HSE06 hybrid DFT gives an Au–Al defect pair (Au_Si–Al_Si) in silicon-I (charge +1, spin 1/2, about Cs symmetry, nucleus: Si with 4 Si at 2.35 to 2.36 Å, 3.77 Å from the atom with the most spin) (remark: the isotropic part lacks core polarization) an A_iso(²⁹Si) of -9.31 MHz and a ²⁹Si dipolar hyperfine coupling T (A∥ = a_iso + 2T) of -3.26 MHz.